formula & space group & theory & remark & heat of formation [eV atom⁻¹] \\
\hline
monoclinic BaSr$_{2}$Pb$_{3}$Se$_{6}$ & C2/m & LDA & doubtful: it includes the strain energy of another functional's geometry & -1.27 \\
orthorhombic TiW$_{3}$B$_{4}$ & Pmm2 & LAK & doubtful: it includes the strain energy of another functional's geometry & -0.54 \\